First-principles data

formula	case	theory	remark	result
gaseous SeHCl	name: chlorohydridoselenium	binary-encounter-Bethe (BEB) theory on G0W0 levels//ωB97X-D3(BJ)	not checked against measurements	Maxwellian EII rate coefficient at kT_e = 2 eV 2.9e-16 m³/s; Maxwellian EII rate coefficient at kT_e = 3 eV 2.2e-15 m³/s; Maxwellian EII rate coefficient at kT_e = 5 eV 1.4e-14 m³/s; Maxwellian EII rate coefficient at kT_e = 10 eV 6.5e-14 m³/s
gaseous SiH3(hfac)	name: (hexafluoroacetylacetonato)silane	binary-encounter-Bethe (BEB) theory on G0W0 levels//ωB97X-D3(BJ)	not checked against measurements	Maxwellian EII rate coefficient at kT_e = 2 eV 1.7e-16 m³/s; Maxwellian EII rate coefficient at kT_e = 3 eV 1.8e-15 m³/s; Maxwellian EII rate coefficient at kT_e = 5 eV 1.6e-14 m³/s; Maxwellian EII rate coefficient at kT_e = 10 eV 1.1e-13 m³/s
gaseous Ru(CO)3(PMe3)	name: tricarbonyl(trimethylphosphine)ruthenium	binary-encounter-Bethe (BEB) theory on G0W0 levels//ωB97X-D3(BJ)	not checked against measurements	Maxwellian EII rate coefficient at kT_e = 2 eV 1.5e-15 m³/s; Maxwellian EII rate coefficient at kT_e = 3 eV 8.7e-15 m³/s; Maxwellian EII rate coefficient at kT_e = 5 eV 4.5e-14 m³/s; Maxwellian EII rate coefficient at kT_e = 10 eV 2.1e-13 m³/s
gaseous MoO2(NMe2)2	name: bis(dimethylamido)dioxomolybdenum	binary-encounter-Bethe (BEB) theory on G0W0 levels//ωB97X-D3(BJ)	not checked against measurements	Maxwellian EII rate coefficient at kT_e = 2 eV 6.1e-16 m³/s; Maxwellian EII rate coefficient at kT_e = 3 eV 4.7e-15 m³/s; Maxwellian EII rate coefficient at kT_e = 5 eV 3.1e-14 m³/s; Maxwellian EII rate coefficient at kT_e = 10 eV 1.6e-13 m³/s
gaseous Al(O)Me	name: methyloxoaluminium	binary-encounter-Bethe (BEB) theory on G0W0 levels//ωB97X-D3(BJ)	not checked against measurements	Maxwellian EII rate coefficient at kT_e = 2 eV 2.9e-16 m³/s; Maxwellian EII rate coefficient at kT_e = 3 eV 2.2e-15 m³/s; Maxwellian EII rate coefficient at kT_e = 5 eV 1.3e-14 m³/s; Maxwellian EII rate coefficient at kT_e = 10 eV 6.2e-14 m³/s
gaseous GeH3(vinyl)	name: vinylgermane	binary-encounter-Bethe (BEB) theory on G0W0 levels//ωB97X-D3(BJ)	not checked against measurements	Maxwellian EII rate coefficient at kT_e = 2 eV 2.3e-16 m³/s; Maxwellian EII rate coefficient at kT_e = 3 eV 2.1e-15 m³/s; Maxwellian EII rate coefficient at kT_e = 5 eV 1.4e-14 m³/s; Maxwellian EII rate coefficient at kT_e = 10 eV 7.4e-14 m³/s
gaseous Ni(O2CH)	name: (formato)nickel	binary-encounter-Bethe (BEB) theory on G0W0 levels//ωB97X-D3(BJ)	not checked against measurements	Maxwellian EII rate coefficient at kT_e = 2 eV 3e-16 m³/s; Maxwellian EII rate coefficient at kT_e = 3 eV 2.2e-15 m³/s; Maxwellian EII rate coefficient at kT_e = 5 eV 1.3e-14 m³/s; Maxwellian EII rate coefficient at kT_e = 10 eV 6.3e-14 m³/s
gaseous Pt(CO)2(py)	name: dicarbonyl(pyridine)platinum	binary-encounter-Bethe (BEB) theory on Hartree-Fock orbitals with an ωB97M-V threshold	not checked against measurements	Maxwellian EII rate coefficient at kT_e = 2 eV 1e-15 m³/s; Maxwellian EII rate coefficient at kT_e = 3 eV 6.4e-15 m³/s; Maxwellian EII rate coefficient at kT_e = 5 eV 3.4e-14 m³/s; Maxwellian EII rate coefficient at kT_e = 10 eV 1.6e-13 m³/s
gaseous InCl2(hfac)	name: dichloro(hexafluoroacetylacetonato)indium	binary-encounter-Bethe (BEB) theory on G0W0 levels//ωB97X-D3(BJ)	not checked against measurements	Maxwellian EII rate coefficient at kT_e = 2 eV 2.7e-16 m³/s; Maxwellian EII rate coefficient at kT_e = 3 eV 2.8e-15 m³/s; Maxwellian EII rate coefficient at kT_e = 5 eV 2.3e-14 m³/s; Maxwellian EII rate coefficient at kT_e = 10 eV 1.4e-13 m³/s
gaseous MoCl5(NCO)	name: pentachloro(isocyanato)molybdenum	binary-encounter-Bethe (BEB) theory on G0W0 levels//ωB97X-D3(BJ)	not checked against measurements	Maxwellian EII rate coefficient at kT_e = 2 eV 5.1e-16 m³/s; Maxwellian EII rate coefficient at kT_e = 3 eV 4.8e-15 m³/s; Maxwellian EII rate coefficient at kT_e = 5 eV 3.4e-14 m³/s; Maxwellian EII rate coefficient at kT_e = 10 eV 1.8e-13 m³/s
gaseous ScI2	name: scandium diiodide	binary-encounter-Bethe (BEB) theory on Hartree-Fock orbitals with an ωB97M-V threshold	not checked against measurements; its ionization threshold is unsure	Maxwellian EII rate coefficient at kT_e = 2 eV 9.9e-16 m³/s; Maxwellian EII rate coefficient at kT_e = 3 eV 6.7e-15 m³/s; Maxwellian EII rate coefficient at kT_e = 5 eV 3.5e-14 m³/s; Maxwellian EII rate coefficient at kT_e = 10 eV 1.4e-13 m³/s
gaseous nPrCOOH	name: butyric acid	binary-encounter-Bethe (BEB) theory on G0W0 levels//ωB97X-D3(BJ)	not checked against measurements	Maxwellian EII rate coefficient at kT_e = 2 eV 1.5e-16 m³/s; Maxwellian EII rate coefficient at kT_e = 3 eV 1.6e-15 m³/s; Maxwellian EII rate coefficient at kT_e = 5 eV 1.3e-14 m³/s; Maxwellian EII rate coefficient at kT_e = 10 eV 8.1e-14 m³/s
gaseous Ru(PF3)2	name: bis(trifluorophosphine)ruthenium	binary-encounter-Bethe (BEB) theory on G0W0 levels//ωB97X-D3(BJ)	not checked against measurements; a ground state's spin is unsure	Maxwellian EII rate coefficient at kT_e = 2 eV 6.5e-16 m³/s; Maxwellian EII rate coefficient at kT_e = 3 eV 4.1e-15 m³/s; Maxwellian EII rate coefficient at kT_e = 5 eV 2.3e-14 m³/s; Maxwellian EII rate coefficient at kT_e = 10 eV 1.1e-13 m³/s
gaseous Ir(PH3)	name: (phosphine)iridium	binary-encounter-Bethe (BEB) theory on G0W0 levels//ωB97X-D3(BJ)	not checked against measurements	Maxwellian EII rate coefficient at kT_e = 2 eV 1.7e-15 m³/s; Maxwellian EII rate coefficient at kT_e = 3 eV 8.8e-15 m³/s; Maxwellian EII rate coefficient at kT_e = 5 eV 3.8e-14 m³/s; Maxwellian EII rate coefficient at kT_e = 10 eV 1.4e-13 m³/s
gaseous AsF2Br	name: bromodifluoroarsine	binary-encounter-Bethe (BEB) theory on G0W0 levels//ωB97X-D3(BJ)	not checked against measurements	Maxwellian EII rate coefficient at kT_e = 2 eV 1.5e-16 m³/s; Maxwellian EII rate coefficient at kT_e = 3 eV 1.5e-15 m³/s; Maxwellian EII rate coefficient at kT_e = 5 eV 1.1e-14 m³/s; Maxwellian EII rate coefficient at kT_e = 10 eV 6e-14 m³/s
gaseous Se(NEt2)(OH)	name: (diethylamido)(hydroxo)selenium	binary-encounter-Bethe (BEB) theory on G0W0 levels//ωB97X-D3(BJ)	not checked against measurements	Maxwellian EII rate coefficient at kT_e = 2 eV 6.7e-16 m³/s; Maxwellian EII rate coefficient at kT_e = 3 eV 4.8e-15 m³/s; Maxwellian EII rate coefficient at kT_e = 5 eV 2.9e-14 m³/s; Maxwellian EII rate coefficient at kT_e = 10 eV 1.4e-13 m³/s
gaseous InMe2(OH2)	name: aquadimethylindium	binary-encounter-Bethe (BEB) theory on G0W0 levels//ωB97X-D3(BJ)	not checked against measurements	Maxwellian EII rate coefficient at kT_e = 2 eV 1.1e-15 m³/s; Maxwellian EII rate coefficient at kT_e = 3 eV 5.5e-15 m³/s; Maxwellian EII rate coefficient at kT_e = 5 eV 2.6e-14 m³/s; Maxwellian EII rate coefficient at kT_e = 10 eV 1.1e-13 m³/s
gaseous c-C4H3F5	name: 1,1,2,2,3-pentafluorocyclobutane	binary-encounter-Bethe (BEB) theory on G0W0 levels//ωB97X-D3(BJ)	not checked against measurements	Maxwellian EII rate coefficient at kT_e = 2 eV 5.1e-17 m³/s; Maxwellian EII rate coefficient at kT_e = 3 eV 7.1e-16 m³/s; Maxwellian EII rate coefficient at kT_e = 5 eV 7.4e-15 m³/s; Maxwellian EII rate coefficient at kT_e = 10 eV 5.6e-14 m³/s
gaseous Co(SiH3)(CO)4	name: tetracarbonyl(silyl)cobalt	binary-encounter-Bethe (BEB) theory on Hartree-Fock orbitals with an ωB97M-V threshold	not checked against measurements; its ionization threshold is unsure	Maxwellian EII rate coefficient at kT_e = 2 eV 3.8e-16 m³/s; Maxwellian EII rate coefficient at kT_e = 3 eV 2.7e-15 m³/s; Maxwellian EII rate coefficient at kT_e = 5 eV 1.7e-14 m³/s
gaseous Ru(CO)2	name: dicarbonylruthenium	binary-encounter-Bethe (BEB) theory on G0W0 levels//ωB97X-D3(BJ)	not checked against measurements	Maxwellian EII rate coefficient at kT_e = 2 eV 9.9e-16 m³/s; Maxwellian EII rate coefficient at kT_e = 3 eV 5.3e-15 m³/s; Maxwellian EII rate coefficient at kT_e = 5 eV 2.5e-14 m³/s; Maxwellian EII rate coefficient at kT_e = 10 eV 1e-13 m³/s
gaseous thd	name: the neutral radical of the 2,2,6,6-tetramethyl-3,5-heptanedionato ligand	binary-encounter-Bethe (BEB) theory on G0W0 levels//ωB97X-D3(BJ)	not checked against measurements	Maxwellian EII rate coefficient at kT_e = 2 eV 4.8e-16 m³/s; Maxwellian EII rate coefficient at kT_e = 3 eV 4.6e-15 m³/s; Maxwellian EII rate coefficient at kT_e = 5 eV 3.5e-14 m³/s; Maxwellian EII rate coefficient at kT_e = 10 eV 2e-13 m³/s
gaseous Zr(OtBu)	name: (tert-butoxo)zirconium	binary-encounter-Bethe (BEB) theory on G0W0 levels//ωB97X-D3(BJ)	not checked against measurements	Maxwellian EII rate coefficient at kT_e = 2 eV 4e-15 m³/s; Maxwellian EII rate coefficient at kT_e = 3 eV 1.5e-14 m³/s; Maxwellian EII rate coefficient at kT_e = 5 eV 5.6e-14 m³/s; Maxwellian EII rate coefficient at kT_e = 10 eV 1.9e-13 m³/s
gaseous MoHCl2	name: dichlorohydridomolybdenum	binary-encounter-Bethe (BEB) theory on G0W0 levels//ωB97X-D3(BJ)	not checked against measurements	Maxwellian EII rate coefficient at kT_e = 2 eV 3.6e-16 m³/s; Maxwellian EII rate coefficient at kT_e = 3 eV 3e-15 m³/s; Maxwellian EII rate coefficient at kT_e = 5 eV 2e-14 m³/s; Maxwellian EII rate coefficient at kT_e = 10 eV 9.7e-14 m³/s
gaseous ZnMe(StBu)	name: (tert-butanethiolato)(methyl)zinc	binary-encounter-Bethe (BEB) theory on G0W0 levels//ωB97X-D3(BJ)	not checked against measurements	Maxwellian EII rate coefficient at kT_e = 2 eV 7.4e-16 m³/s; Maxwellian EII rate coefficient at kT_e = 3 eV 5.3e-15 m³/s; Maxwellian EII rate coefficient at kT_e = 5 eV 3.2e-14 m³/s; Maxwellian EII rate coefficient at kT_e = 10 eV 1.6e-13 m³/s